Computed values

Formula & Symmetry & Case & Method & Remark & Result \\
\hline
AuMn$_{3}$Ta$_{2}$ & P6$_{3}$/mmc, #194 & - & AM05 & - & density of states within about 0.4 eV of the Fermi level 1.029 states/eV per atom \\
ordered Mg$_{0.75}$Zn$_{0.25}$Ga & P$\bar{1}$, #2 & neutral vacancy on the zinc sublattice (V$_\text{Zn}$), 32 atoms per supercell & r2SCAN+D4 & - & density of states within about 0.4 eV of the Fermi level 0.327 states/eV per atom \\
BaPtGe3 & I4mm & Cu substituting for Pt, 1 in 5 & r2SCAN+rVV10 & - & density of states within about 0.4 eV of the Fermi level 0.315 states/eV per atom \\
IrNiGe2 & Pmc21 & - & HSE06 & - & density of states within about 0.4 eV of the Fermi level 0.219 states/eV per atom \\
AgW$_{4}$ & I4/m, #87 & magnesium on the silver site (Mg$_\text{Ag}$), 1/5 substitution & LDA & - & density of states within about 0.4 eV of the Fermi level 0.790 states/eV per atom \\
Ti2GaC MAX phase & P63/mmc & Se substituting for C, 1 in 8 & LDA & - & density of states within about 0.4 eV of the Fermi level 0.438 states/eV per atom \\
Al$_{7}$AsMn$_{8}$ & I4/mmm, #139 & short dopant–dopant distance & HSE06 & - & density of states within about 0.4 eV of the Fermi level 0.383 states/eV per atom; spin polarisation near the Fermi level -49.70 %; net spin moment of the cell 57.88 μB; largest spin moment on one atom 3.887 μB \\
Cu$_{4}$RbSe$_{3}$ & P4/mmm, #123 & cadmium on the copper site (Cd$_\text{Cu}$), 1/16 substitution & r2SCAN+SOC & - & density of states within about 0.4 eV of the Fermi level 0.405 states/eV per atom \\
CuO & P42/mmc & Ge substituting for O, 5% Ge & HSE06 & - & density of states within about 0.4 eV of the Fermi level 0.311 states/eV per atom \\
Ag$_{2}$BaMg$_{6}$ & P4/mmm, #123 & indium on the magnesium site (In$_\text{Mg}$) (site 2 of 3), doped with 8.33% indium & PBEsol & - & density of states within about 0.4 eV of the Fermi level 0.486 states/eV per atom \\
Na3B20 & Cmmm & neutral B vacancy (site 4 of 6), 46-atom cell & HSE06 & - & density of states within about 0.4 eV of the Fermi level 0.049 states/eV per atom \\
BiMg$_{3}$Rh$_{3}$ & R$\bar{3}$m, #166 & - & HSE06 & - & density of states within about 0.4 eV of the Fermi level 0.357 states/eV per atom \\
Cr$_{2}$NiS$_{4}$ & I4$_{1}$/amd, #141 & cadmium on the nickel site (Cd$_\text{Ni}$), 1/4 substitution & PBEsol & doubtful & density of states within about 0.4 eV of the Fermi level 0.457 states/eV per atom; spin polarisation near the Fermi level 58.69 %; net spin moment of the cell 18.17 μB; largest spin moment on one atom 2.457 μB \\
ordered NbSe$_{0.75}$S$_{1.25}$ & Cm, #8 & - & r2SCAN+rVV10 & - & density of states within about 0.4 eV of the Fermi level 0.520 states/eV per atom; energy of mixing from NbSe2 and NbS2 in the P-3m1 structure 0.011 meV/atom \\
Au$_{3}$MgPd$_{3}$ & P6$_{3}$/m, #176 & silver on the palladium site (Ag$_\text{Pd}$), 1/12 substitution & r²SCAN & - & density of states within about 0.4 eV of the Fermi level 0.304 states/eV per atom \\
B$_{2}$La$_{4}$N$_{5}$ & C2/m, #12 & neutral vacancy on the lanthanum sublattice (V$_\text{La}$) (10-fold site), 33 atoms per supercell & PBEsol & - & density of states within about 0.4 eV of the Fermi level 0.154 states/eV per atom \\
As$_{4}$AuCu$_{3}$La$_{2}$ & C222, #21 & phosphorus on the arsenic site (P$_\text{As}$) (site 3 of 3), 1/12 substitution & HSE06 & - & density of states within about 0.4 eV of the Fermi level 0.141 states/eV per atom \\
Co6Al5Ge & Cmmm & Cu substituting for Co (14-fold site), 8.33% Cu & r²SCAN & - & density of states within about 0.4 eV of the Fermi level 0.347 states/eV per atom; spin polarisation near the Fermi level 32.29 %; net spin moment of the cell 6.222 μB; largest spin moment on one atom 0.765 μB \\
CuMgSb & Pnma, #62 & - & PBEsol & - & density of states within about 0.4 eV of the Fermi level 0.148 states/eV per atom \\
Al$_{3}$Co$_{2}$NbTi$_{2}$ & Pmm2, #25 & neutral niobium-on-aluminum antisite defect (Nb$_\text{Al}$) (next to 4 Al, 2 Nb and 6 Ti), 32 atoms per supercell & r²SCAN & - & density of states within about 0.4 eV of the Fermi level 0.706 states/eV per atom; spin polarisation near the Fermi level 13.38 %; net spin moment of the cell 5.771 μB; largest spin moment on one atom 1.211 μB \\
N$_{2}$RuZr$_{4}$ & Cmcm, #63 & - & optB86b-vdW & - & density of states within about 0.4 eV of the Fermi level 0.514 states/eV per atom \\
Hf3WO8 & P2 & - & r2SCAN+D3(BJ)-ATM & - & density of states within about 0.4 eV of the Fermi level 0.503 states/eV per atom \\
AgAuCoSn$_{2}$ & P3m1, #156 & neutral vacancy on the gold sublattice (V$_\text{Au}$), 30 atoms per supercell & r²SCAN & doubtful & density of states within about 0.4 eV of the Fermi level 0.435 states/eV per atom; spin polarisation near the Fermi level -9.17 %; net spin moment of the cell 1.608 μB; largest spin moment on one atom 0.933 μB \\
CuF$_{6}$Sb & Fm$\bar{3}$m, #225 & germanium on the antimony site (Ge$_\text{Sb}$), 1/4 substitution & PBEsol & - & density of states within about 0.4 eV of the Fermi level 0.298 states/eV per atom; spin polarisation near the Fermi level -55.46 %; net spin moment of the cell 1.036 μB; largest spin moment on one atom 0.306 μB \\